Zr$_{5}$Si (zirconium silicide) [#155], cell parameters taken from Ti$_{5}$Si; DFT-PBEsol; density of states N(E) averaged over approximately E$_{F}$ ± 0.2 eV 0.838 states/eV per atom
RuCo3 [R-3m]; DFT-HSE06; density of states N(E) averaged over approximately E$_{F}$ ± 0.2 eV 0.414 states/eV per atom; spin polarisation near the Fermi level -37.31 %; maximum local spin moment 2.075 μ_B
intermetallic HfSn$_{2}$ [#63]; r2SCAN+rVV10; density of states N(E) averaged over approximately E$_{F}$ ± 0.2 eV 0.324 states/eV per atom
intermetallic Ni$_{3}$Rh [#221]; DFT-r2SCAN; density of states N(E) averaged over approximately E$_{F}$ ± 0.2 eV 1.189 states/eV per atom; Fermi-surface average of v$_{F}$ 3.103 10⁵ m/s; spin polarisation near the Fermi level -69.12 %; maximum local spin moment 0.934 μ_B
Mo$_{3}$S$_{4}$Se$_{2}$ [#8], cell parameters taken from Hf$_{3}$S$_{4}$Se$_{2}$; r2SCAN+rVV10; density of states N(E) averaged over approximately E$_{F}$ ± 0.2 eV 0.388 states/eV per atom; spin polarisation near the Fermi level 32.75 %
LaIrSb (lanthanum iridium antimonide) [#109]; MS-PBEl; density of states N(E) averaged over approximately E$_{F}$ ± 0.2 eV 0.496 states/eV per atom
intermetallic CoPt$_{3}$ [#12], (001) in-plane biaxial strain of +2.4%; HSE12s; density of states N(E) averaged over approximately E$_{F}$ ± 0.2 eV 0.423 states/eV per atom; spin polarisation near the Fermi level -34.14 %; maximum local spin moment 2.644 μ_B; E$_{strained}$ − E$_{unstrained}$ 16.02 meV per atom; average in-plane stress (tensile positive) 7.007 GPa; vs observed: unstrained CoPt3 (Cu3Au type, Pm-3m): ordered moment = 1.64 μB (for Co, atomically ordered)
Ta$_{2}$Ti$_{3}$CN$_{4}$ [#187]; DFT-r2SCAN; density of states N(E) averaged over approximately E$_{F}$ ± 0.2 eV 0.328 states/eV per atom; spin polarisation near the Fermi level 3.10 %; maximum local spin moment 0.639 μ_B